Computed values

1. indium monophosphide (InP), Sb_In, charge +2, atom: P with 1 Sb at 2.52 Å and 3 In at 2.63 Å, 2.5 Å from the defect: HSE06 ΔSCF on r2SCAN geometries (remark: such values missed their lab check, which had only other elements; one k-point can split like atoms by about 0.3 eV) P 2p binding energy shift with respect to the pristine bulk 1.20 eV
2. gallium monophosphide (GaP), P_i, charge +1, atom: P with 2 P at 2.19 Å and 1 Ga at 2.22 Å, part of the defect: r2SCAN ΔSCF (remark: such values missed their lab check, which had only other elements) P 2p binding energy shift with respect to the pristine bulk 0.69 eV, initial-state contribution to the P 2p core-level shift relative to the perfect crystal 0.59 eV, final-state relaxation contribution to the P 2p BE shift from the perfect-lattice value 0.10 eV
3. beta-trisilicon tetranitride, P_Si-V_Si pair, charge -3, atom: P with 4 N at 1.50 to 1.72 Å, part of the defect: r2SCAN ΔSCF (remark: such values missed their lab check, which had only other elements) P 2p core-level shift with respect to P_Si in the +1 charge state -2.91 eV, initial-state contribution to the P 2p core-level shift relative to substitutional P on the Si site in charge state +1 -2.90 eV, final-state contribution to the P 2p core-level shift relative to P on the Si site in charge state +1 -0.01 eV
4. 4H-carborundum, P_Si-F_i pair, 4H polytype, charge 0, on the Si site with 4 C at 1.88 to 1.89 Å, atom: P with 4 C at 1.82 to 1.85 Å, part of the defect: r2SCAN ΔSCF (remark: such values missed their lab check, which had only other elements) P 2p core-level shift with respect to P_Si in the +1 charge state -0.44 eV, initial-state contribution to the P 2p core-level shift relative to substitutional P on the Si site in charge state +1 -0.40 eV, final-state contribution to the P 2p core-level shift relative to P on the Si site in charge state +1 -0.04 eV